First-principles data

PBEsol run on adsorbed Sb monomer on clean HfO₂(1̄11) (monoclinic phase), unreacted with the surface (remark: the same calculation in r2SCAN+rVV10 missed its lab check) finished: binding energy against the free atom (positive if bound) = 1.27 eV
r2SCAN+rVV10//rev-vdW-DF2 run on Al(C₂H₅)Cl₂ surface species on an Al₃Ta(110) slab with aluminum termination (remark: the same calculation in rev-vdW-DF2 missed its lab check on binding energies) finished: harmonic free energy of adsorption at 10 Pa (200 °C) = -0.83 eV, harmonic free energy of adsorption at 10 Pa (300 °C) = -0.55 eV, harmonic free energy of adsorption at 10 Pa (400 °C) = -0.28 eV
HSE06 run on Mg adsorbed on free-standing single-layer 2H-WSe₂ (remark: not checked against measurements) finished: binding energy of the free neutral atom to the sheet (positive if bound) = 0.08 eV
LAK on r2SCAN geometries run on amorphous In-Zn oxide (In:Zn = 1:3), Zn atom (bonded to 4 O; 2.99 Å from the defect) at an O vacancy holding two H (charge +2; as one H on metal and a hydroxyl; the missing O was bonded to 1 In and 3 Zn; nearest metals Zn at 1.9 Å, Zn at 1.9 Å, In at 2.4 Å, Zn at 2.5 Å and Zn at 3.0 Å) (remark: such values missed their lab check; a learned potential made the glass) finished: quadrupole coupling C_Q of ⁶⁷Zn = -21.7 MHz